Simulation summary

At the rev-vdW-DF2 level, LiZrSe2 in P-3m1, #164 shows a DOS within ~0.4 eV of E_F of 0.404 states/eV per atom.
According to DFT (r2SCAN), Sr2BiTaO6 in R-3, #148 has a cell volume per atom of 14.8 Å3/atom.
According to DFT (r2SCAN), L12 MnNi3 in Pm-3m, #221 (biaxial ε_∥ = -1.6%, (001) plane) has a magnetic moment per atom of 1.38 μ_B/atom. When unstrained MnNi3 (Cu3Au type, Pm-3m) is measured, the saturation moment per atom is 1.1 μB (0 K, ordered state).
At the rev-vdW-DF2 level, Zr2ZnN in Cmcm, #63 shows a calculated band gap of 0.00 eV.
According to RS-DDH, Al6P5As in P-4m2, #115 (ε = +1.6% along [001], all other strain components zero) has a calculated smallest valence-to-conduction band gap at the same k-point of 2.248 eV.
According to DFT (PBEsol), ordered CaGe0.5Si0.5N2 in I-4, #82 has a bulk modulus K of 131 GPa.
According to hybrid DFT (HSE06), PbB2SnO6 in R-3, #148 (uniaxial strain ε = +1% along [0001]) has a calculated band gap of 4.93 eV.
According to DFT (PBEsol), ordered CaSi1.5Ge0.5O5 in P-1, #2 has a lowest zone-center optical phonon frequency (negative if imaginary) of 100.5 1/cm, an average ε_∞ of 3.430 and a n_∞ (orientational average) of 1.852.